Calculated properties

PBE0-D3(BJ)//ωB97X-D3(BJ) run on the gas-phase dissociative ionization e⁻ + GaMe2(SiCl3) → GaMe(SiCl3)⁺ + CH3 + 2 e⁻ (remark: not checked against measurements) finished: thermochemical threshold energy at 0 K = 9.53 eV
CCSD(T)//ωB97X-D3(BJ) run on the gas-phase dissociative electron attachment e⁻ + NiClBr → NiBr + Cl⁻ (remark: not checked against measurements) finished: thermochemical threshold energy at 0 K = 0.24 eV
PBE0-D3(BJ)//ωB97X-D3(BJ) run on gas-phase dissociative electron attachment e⁻ + Ni(MeCp)(allyl) → Ni(allyl) + MeCp⁻ (remark: not checked against measurements) finished: thermochemical threshold energy at 0 K = 2.13 eV
r2SCAN-D4//ωB97X-D3(BJ) run on the gas-phase dissociative ionization e⁻ + BClI2 → BI2 + Cl⁺ + 2 e⁻ (remark: not checked against measurements) finished: thermochemical threshold energy at 0 K = 17.82 eV
PBE0-D3(BJ)//ωB97X-D3(BJ) run on gas-phase dissociative ionization e⁻ + Ga(EtCp)Me → GaMe + EtCp⁺ + 2 e⁻ (remark: not checked against measurements; a ground state's spin is unsure) finished: thermochemical threshold energy at 0 K = 9.06 eV
B2GP-PLYP-D3(BJ)//ωB97X-D3(BJ) run on gas-phase DEA reaction FSO3H + e⁻ → SO2(OH)⁻ + F, parent molecule: fluorosulfonic acid (remark: not checked against measurements) finished: thermochemical threshold energy at 0 K = 1.21 eV
ωB97M-V//ωB97X-D3(BJ) run on the gas-phase dissociative ionization e⁻ + YHCl2 → YCl2⁺ + H + 2 e⁻ (remark: not checked against measurements) finished: thermochemical threshold energy at 0 K = 9.64 eV
ωB97M-V//ωB97X-D3(BJ) run on gas-phase dissociative ionization e⁻ + SnHEt → SnEt⁺ + H + 2 e⁻ (remark: not checked against measurements) finished: thermochemical threshold energy at 0 K = 9.27 eV